Simulation summary

transition-state theory on rev-vdW-DF2//r2SCAN+rVV10 run on amorphous Si3N4 surface with 4.3 NH2 nm⁻² and 4.3 NH nm⁻², H2O adsorbed on a full inhibitor layer of 1,2,4-triazole (bound by triazole + NH2* → C2H2N3* + NH3; 3.4 per nm²), 1.16 nm² cell (remark: r2SCAN+rVV10 missed its lab check on layers' densities and losses; one patch of a glass that a learned potential made; the slab has a lower form) finished: Arrhenius activation energy of molecular desorption (250 °C) = 0.60 eV, log10 of the rate constant of molecular desorption in s⁻¹ (150 °C) = 9.4, log10 of the rate constant of molecular desorption in s⁻¹ (250 °C) = 10.8, log10 of the rate constant of molecular desorption in s⁻¹ (350 °C) = 11.7, log10 of the rate constant of molecular desorption in s⁻¹ (450 °C) = 12.3